DFT results

amorphous In-Zn oxide (In:Zn = 1:3), Zn atom (with a share of the trapped electrons; neighbours O at 1.98, 2.04 and 2.07 Å; nearest metal Zn at 2.60 Å; 1.79 Å from the defect) at an O vacancy (charge 0; the missing O was bonded to 1 In and 3 Zn; nearest metals Zn at 1.8 Å, Zn at 1.8 Å, Zn at 1.8 Å, In at 2.2 Å and Zn at 3.1 Å) / r2SCAN ΔSCF (remark: not checked against measurements; a learned potential made the glass; includes a lasting rearrangement of the glass) / ΔE<sub>B</sub>(Zn 2p) with respect to the pristine-film Zn average 0.16 eV
In-Ga-Zn oxide (amorphous, 1:2:1 metal atomic ratio), Zn atom (with a share of the trapped electrons; neighbours O at 1.96, 2.02 and 2.09 Å; nearest metal Zn at 2.55 Å; 1.59 Å from the defect) at an O vacancy (charge 0; the missing O was bonded to 1 Ga and 3 Zn; nearest metals Zn at 1.5 Å, Zn at 1.6 Å, Zn at 1.6 Å, Ga at 2.7 Å and In at 3.5 Å) / r2SCAN ΔSCF (remark: not checked against measurements; a learned potential made the glass) / ΔE<sub>B</sub>(Zn 2p) with respect to the pristine-film Zn average -0.17 eV
amorphous InGaZnO4 of low density (4.75 g/cm³), Zn atom (neighbours O at 1.94, 1.95, 1.95 and 2.01 Å; nearest metal In at 2.95 Å), defect-free, quenched sample 7 / HSE06 ΔSCF on r2SCAN geometries (remark: not checked against measurements; a learned potential made the glass) / ΔE<sub>B</sub>(Zn 2p) with respect to the pristine-film Zn average -0.49 eV
rutile SnO2 in P42/mnm, Zn on Sn's site next to interstitial H, charge -1, atom: Zn with 6 O at 1.97 to 2.35 Å, part of the defect / r2SCAN ΔSCF (remark: such values missed their lab check, which had only other elements) / Zn 2p XPS chemical shift vs. Zn on the Sn site (q = -2) 0.72 eV / initial-state contribution to the Zn 2p core-level shift relative to substitutional Zn on the Sn site in charge state -2 0.76 eV / final-state contribution to the Zn 2p core-level shift relative to Zn on the Sn site in charge state -2 -0.04 eV
In-Ga-Zn oxide (amorphous, 4:1:1 metal atomic ratio), Zn atom (neighbours O at 1.87, 1.90, 2.00 and 2.11 Å; nearest metal In at 2.90 Å), quenched sample no. 1, free of defects / LAK ΔSCF on r2SCAN geometries (remark: not checked against measurements; a learned potential made the glass) / ΔE<sub>B</sub>(Zn 2p) with respect to the pristine-film Zn average 0.12 eV
amorphous ternary oxide containing indium and zinc in a mole ratio of 1 to 5, Zn atom (neighbours O at 1.93, 1.94, 2.00 and 2.05 Å; nearest metal Zn at 2.85 Å; 2.49 Å from the defect) at interstitial H (charge +1; as a hydroxyl; nearest metals Zn at 2.5 Å, Zn at 2.5 Å, Zn at 2.6 Å, Zn at 2.7 Å and Zn at 2.8 Å) / HSE06 ΔSCF on r2SCAN geometries (remark: not checked against measurements; a learned potential made the glass; includes a lasting rearrangement of the glass; without the cell's charged background, about 0.2 eV higher per unit of positive charge) / ΔE<sub>B</sub>(Zn 2p) with respect to the pristine-film Zn average 0.36 eV
hexagonal gallium nitride, complex of O substituting for N and Zn substituting for Ga, charge 0, atom: Zn with 3 N at 1.98 Å and 1 O at 2.19 Å, part of the defect / r2SCAN ΔSCF (remark: such values missed their lab check, which had only other elements) / Zn 2p XPS chemical shift vs. Zn on the Ga site (q = -1) 0.91 eV / initial-state contribution to the Zn 2p core-level shift relative to substitutional Zn on the Ga site in charge state -1 0.80 eV / final-state contribution to the Zn 2p core-level shift relative to Zn on the Ga site in charge state -1 0.11 eV
In-Ga-Zn oxide (amorphous, 1:3:2 metal atomic ratio), nearest metal to an H on metal at interstitial H (charge -1) / LAK ΔSCF on r2SCAN geometries (remark: not checked against measurements; a learned potential made the glass; without the cell's charged background, about 0.2 eV higher per unit of positive charge; some sites aren't minima in HSE06; some sites include a lasting rearrangement of the glass; most sites probably have a lower form) / avg. ΔBE(Zn 2p) (10 Zn sites, vs. mean Zn BE of the defect-free film) -0.12 eV / minimum Zn 2p core-level shift (CLS) across 10 Zn sites, referenced to the mean Zn binding energy in the defect-free film -0.47 eV / E<sub>b</sub>(Zn 2p, highest of 10 Zn sites) − E<sub>b</sub>(Zn 2p, defect-free film mean) 0.23 eV